Simulation summary

When InAl6P4Sb3 [Cm] is calculated with r²SCAN (remark: doubtful), the hole mass (harmonic mean over directions) is 0.357 m_e.

We ran HSE06 on MgP4O8 [P-1] (remark: without LO-TO splitting) and found that its highest zone-center phonon frequency is 1133 cm-1.

When Ca2PdInN [P4/mmm] is calculated with optB86b-vdW (remark: doubtful: it includes the strain energy of another functional's geometry), the formation energy is -0.6 eV/atom.

When Al3NAs2 [I-4m2] (at 4 gigapascals) is calculated with r²SCAN, the change in volume is -3.687 %.